First-principles data

Ga3TaV4 [Immm] / r²SCAN / 5d-projected electron count per Ta site in the occupied bands 4.2 / occupied Ta 5d band center relative to the Fermi level -2.49 eV / 3d-projected electron count per V site in the occupied bands 4.0 / occupied V 3d band center relative to the Fermi level -1.55 eV / 4s-projected electron count per Ga site in the occupied bands 1.1 / occupied Ga 4s band center relative to the Fermi level -7.23 eV
BaSr2In3 [P4/mmm] / r²SCAN / 5p-projected electron count per Ba site in the occupied bands 6.0 / occupied Ba 5p band center relative to the Fermi level -14.05 eV / 5s-projected electron count per In site in the occupied bands 1.6 / occupied In 5s band center relative to the Fermi level -5.10 eV / 5p-projected electron count per In site in the occupied bands 2.6 / occupied In 5p band center relative to the Fermi level -1.13 eV
BrCl3PdRb2 [Amm2] / r²SCAN+rVV10 / 4p-projected electron count per Rb site in the occupied bands 6.0 / band center ε_4p − E_VBM of occupied Rb states -9.28 eV / 4d-projected electron count per Pd site in the occupied bands 8.8 / band center ε_4d − E_VBM of occupied Pd states -1.46 eV / 4p-projected electron count per Br site in the occupied bands 5.5 / band center ε_4p − E_VBM of occupied Br states -1.66 eV
CoFeGaGe [F-43m] / r²SCAN / 3d-projected electron count per Fe site in the occupied bands 7.0 / occupied Fe 3d band center relative to the Fermi level -2.03 eV / 3d-projected electron count per Co site in the occupied bands 8.1 / occupied Co 3d band center relative to the Fermi level -1.88 eV / 4s-projected electron count per Ga site in the occupied bands 1.1 / occupied Ga 4s band center relative to the Fermi level -7.88 eV
Pd6SiZn5 [Immm] / r²SCAN / 4d-projected electron count per Pd site in the occupied bands 9.5 / occupied Pd 4d band center relative to the Fermi level -3.69 eV / 3d-projected electron count per Zn site in the occupied bands 10 / occupied Zn 3d band center relative to the Fermi level -7.69 eV / 3p-projected electron count per Si site in the occupied bands 3.0 / occupied Si 3p band center relative to the Fermi level -4.65 eV
YAu2 [Cmcm] / r²SCAN / 4d-projected electron count per Y site in the occupied bands 2.1 / occupied Y 4d band center relative to the Fermi level -2.95 eV / 5d-projected electron count per Au site in the occupied bands 9.6 / occupied Au 5d band center relative to the Fermi level -4.89 eV
In3La5 [I4/mcm] / r²SCAN / 5d-projected electron count per La site in the occupied bands 2.1 / occupied La 5d band center relative to the Fermi level -1.25 eV / 4f-projected electron count per La site in the occupied bands 0.1 / occupied La 4f band center relative to the Fermi level -0.76 eV / 5s-projected electron count per In site in the occupied bands 1.2 / occupied In 5s band center relative to the Fermi level -5.19 eV
MnNb2S6 [C2/m] / r²SCAN+rVV10 / 3d-projected electron count per Mn site in the occupied bands 5.4 / band center ε_3d − E_VBM of occupied Mn states -3.15 eV / 4d-projected electron count per Nb site in the occupied bands 3.9 / 3p-projected electron count per S site in the occupied bands 4.4 / band center ε_3p − E_VBM of occupied S states -3.18 eV
RhY2Zn2 [C2/c] / r²SCAN / 4d-projected electron count per Y site in the occupied bands 2.3 / occupied Y 4d band center relative to the Fermi level -1.94 eV / 4d-projected electron count per Rh site in the occupied bands 8.5 / occupied Rh 4d band center relative to the Fermi level -2.48 eV / 3d-projected electron count per Zn site in the occupied bands 9.9 / occupied Zn 3d band center relative to the Fermi level -7.37 eV
HgS2Zn [Pmn21] / r²SCAN / 5d-projected electron count per Hg site in the occupied bands 10 / band center ε_5d − E_VBM of occupied Hg states -6.43 eV / 3d-projected electron count per Zn site in the occupied bands 10 / band center ε_3d − E_VBM of occupied Zn states -6.44 eV / 3p-projected electron count per S site in the occupied bands 5.1 / band center ε_3p − E_VBM of occupied S states -2.78 eV
RuSnSb6 [C2/m] / r²SCAN+rVV10 / 4d-projected electron count per Ru site in the occupied bands 7.6 / occupied Ru 4d band center relative to the Fermi level -2.42 eV / 5s-projected electron count per Sn site in the occupied bands 1.5 / occupied Sn 5s band center relative to the Fermi level -7.75 eV / 5p-projected electron count per Sn site in the occupied bands 2.5 / occupied Sn 5p band center relative to the Fermi level -4.16 eV
B4YZr [Immm] / r²SCAN / 4d-projected electron count per Y site in the occupied bands 2.1 / occupied Y 4d band center relative to the Fermi level -3.13 eV / 4d-projected electron count per Zr site in the occupied bands 2.8 / occupied Zr 4d band center relative to the Fermi level -2.48 eV / 2p-projected electron count per B site in the occupied bands 2.5 / occupied B 2p band center relative to the Fermi level -3.42 eV
CaGa2MgPd [Imm2] / r²SCAN / 4d-projected electron count per Pd site in the occupied bands 9.5 / occupied Pd 4d band center relative to the Fermi level -3.31 eV / 4s-projected electron count per Ga site in the occupied bands 1.3 / occupied Ga 4s band center relative to the Fermi level -6.28 eV / 4p-projected electron count per Ga site in the occupied bands 2.7 / occupied Ga 4p band center relative to the Fermi level -2.50 eV
In3Se8Tl5 [P-42m] / r²SCAN+rVV10 / 6s-projected electron count per Tl site in the occupied bands 1.7 / band center ε_6s − E_VBM of occupied Tl states -5.00 eV / 6p-projected electron count per Tl site in the occupied bands 1.1 / 5s-projected electron count per In site in the occupied bands 1.0 / band center ε_5s − E_VBM of occupied In states -6.14 eV / 5p-projected electron count per In site in the occupied bands 1.6
Li3MnO6Sb [C2] / r²SCAN+U / 3d-projected electron count per Mn site in the occupied bands 4.8 / band center ε_3d − E_VBM of occupied Mn states -3.41 eV / 5s-projected electron count per Sb site in the occupied bands 0.7 / band center ε_5s − E_VBM of occupied Sb states -7.44 eV / 5p-projected electron count per Sb site in the occupied bands 1.0 / band center ε_5p − E_VBM of occupied Sb states -4.31 eV
CLuNa2O7P [P21/m] / r²SCAN / 5d-projected electron count per Lu site in the occupied bands 1.2 / band center ε_5d − E_VBM of occupied Lu states -3.90 eV / 4f-projected electron count per Lu site in the occupied bands 14 / band center ε_4f − E_VBM of occupied Lu states -2.31 eV / 2p-projected electron count per C site in the occupied bands 1.4 / band center ε_2p − E_VBM of occupied C states -5.59 eV
Al6B5F3O15 [P63/m] / r²SCAN / 2p-projected electron count per F site in the occupied bands 5.7 / band center ε_2p − E_VBM of occupied F states -3.53 eV
F5In2Mn [Pbcn] / r²SCAN+U / 3d-projected electron count per Mn site in the occupied bands 5.1 / occupied Mn 3d band center relative to the Fermi level -4.20 eV / 5s-projected electron count per In site in the occupied bands 1.2 / occupied In 5s band center relative to the Fermi level -4.08 eV / 5p-projected electron count per In site in the occupied bands 0.7 / occupied In 5p band center relative to the Fermi level -5.34 eV
β-Fe2Mo3O12 / r²SCAN+U / 3d-projected electron count per Fe site in the occupied bands 5.5 / band center ε_3d − E_VBM of occupied Fe states -5.40 eV / 4d-projected electron count per Mo site in the occupied bands 3.4 / band center ε_4d − E_VBM of occupied Mo states -3.56 eV / 2p-projected electron count per O site in the occupied bands 4.8 / band center ε_2p − E_VBM of occupied O states -2.01 eV
LaRh4Si4Y [P4/mmm] / r²SCAN / 4d-projected electron count per Rh site in the occupied bands 8.3 / occupied Rh 4d band center relative to the Fermi level -3.48 eV / 3p-projected electron count per Si site in the occupied bands 2.8 / occupied Si 3p band center relative to the Fermi level -3.92 eV
Mn2RhGe [F-43m] / r²SCAN / 4p-projected electron count per Ge site in the occupied bands 3.3 / occupied Ge 4p band center relative to the Fermi level -4.30 eV
Ca3Ga2Rh4 [C2/m] / r²SCAN / 4d-projected electron count per Rh site in the occupied bands 8.6 / occupied Rh 4d band center relative to the Fermi level -2.13 eV / 4s-projected electron count per Ga site in the occupied bands 1.3 / occupied Ga 4s band center relative to the Fermi level -6.74 eV / 4p-projected electron count per Ga site in the occupied bands 2.3 / occupied Ga 4p band center relative to the Fermi level -2.86 eV
Al2GaPd8 [C2/m] / r²SCAN / 3p-projected electron count per Al site in the occupied bands 1.9 / occupied Al 3p band center relative to the Fermi level -4.04 eV
CoInLa2 [P4/mmm] / r²SCAN / 5d-projected electron count per La site in the occupied bands 2.3 / occupied La 5d band center relative to the Fermi level -1.74 eV / 4f-projected electron count per La site in the occupied bands 0.2 / occupied La 4f band center relative to the Fermi level -1.11 eV / 3d-projected electron count per Co site in the occupied bands 7.7 / occupied Co 3d band center relative to the Fermi level -2.01 eV